First-principles data

Q: What does r²SCAN and r²SCAN+rVV10 give for orthorhombic BaYAuTe₂S (Cmcm, No. 63) (remark: has imaginary modes)?
A: The high-frequency dielectric constant is 8.36, the index of refraction (n) is 2.89, the linear birefringence is 0.111, the sub-gap reflectivity R is 0.236, the electronic polarizability volume is 29.1 Å³ per formula unit and the maximum polar-mode LO frequency ωLO is 246 1/cm.

Task: estimate the PBEsol+U result for Sr2YbMoO6 (P21/c).
Answer: high-frequency dielectric constant 5.92, ionic dielectric constant ε_ion 21.2, index of refraction (n) 2.43, linear birefringence 0.127, sub-gap reflectivity R 0.174 and electronic polarizability volume 19.9 Å³ per formula unit

Q: What does DFT-HSE06 give for rhombohedral Cd₂TeSe (R3m, No. 160)?
A: The high-frequency dielectric constant is 6.67, the index of refraction (n) is 2.58, the linear birefringence is 0.003, the sub-gap reflectivity R is 0.195 and the electronic polarizability volume is 19.6 Å³ per formula unit.

Task: estimate the DFT-HSE06 result for tetragonal Ag₂MgSnS₄ (P4̄2m, No. 111).
Answer: high-frequency dielectric constant 5.36, index of refraction (n) 2.32, linear birefringence 0.108, sub-gap reflectivity R 0.158 and electronic polarizability volume 27.0 Å³ per formula unit

Q: What does DFT-HSE06 give for cubic LiGaRh₄O₈ (F4̄3m, No. 216)?
A: The high-frequency dielectric constant is 5.37, the index of refraction (n) is 2.32, the linear birefringence is 0.000, the sub-gap reflectivity R is 0.158 and the electronic polarizability volume is 21.5 Å³ per formula unit.

Task: estimate the DFT-HSE06 result for vacancy-ordered layered perovskite cesium bismuth bromide.
Answer: high-frequency dielectric constant 3.83, index of refraction (n) 1.96, linear birefringence 0.002, sub-gap reflectivity R 0.105 and electronic polarizability volume 61.3 Å³ per formula unit

Q: What does r²SCAN and r²SCAN+rVV10 give for monoclinic YBi₃S₆ (P2₁/m, No. 11)?
A: The high-frequency dielectric constant is 9.65, the ionic dielectric constant ε_ion is 24.2, the index of refraction (n) is 3.11, the linear birefringence is 0.158, the sub-gap reflectivity R is 0.263 and the electronic polarizability volume is 44.4 Å³ per formula unit.

Q: What does DFT-HSE06 give for monoclinic Mg₅Si₂O₈F₂ (P2₁/c, No. 14)?
A: The high-frequency dielectric constant is 2.52, the index of refraction (n) is 1.59, the linear birefringence is 0.030, the sub-gap reflectivity R is 0.052 and the electronic polarizability volume is 14.3 Å³ per formula unit.
When it is measured, the refractive index is 1.615 (chondrodite, at 589 nm, middle principal value) and the size of the birefringence is 0.03 (chondrodite).